With PET-OMAD-S (machine-learned potential), we obtain for C4 Nb1 Ta2 V1 (Pmmm) a GH of 159.5 GPa, a modulus of elasticity (Hill average) of 405.2 GPa, an isotropic Poisson ratio (VRH) of 0.270, a polycrystalline longitudinal sound velocity of 6.797 km/s, an aggregate shear-wave velocity VS of 3.814 km/s and an elastic Debye temperature θD of 577.4 K. Calculations on Cu1 Ru1 Sc1 Zr1 (P4mm) with MACE-MPA-0 (machine-learned potential) yield a GH of 47.91 GPa, a modulus of elasticity (Hill average) of 126.2 GPa, a C11 of 196.9 GPa, a C12 of 74.22 GPa, a C13 of 83.24 GPa and a C33 of 163.7 GPa. With PBEsol, we obtain for Cu2 Se2 Si1 Sr1 Te2 (C2) a GH of 17.68 GPa, a modulus of elasticity (Hill average) of 45.25 GPa, an isotropic Poisson ratio (VRH) of 0.280, a polycrystalline longitudinal sound velocity of 3.245 km/s and an aggregate shear-wave velocity VS of 1.794 km/s. With GFN1-xTB (tight binding), we obtain for In5P2As3 (I-4m2) a GH of 17.52 GPa, a modulus of elasticity (Hill average) of 47.78 GPa, a C11 of 86.17 GPa, a C12 of 38.66 GPa, a C13 of 50.35 GPa and a C33 of 75.39 GPa.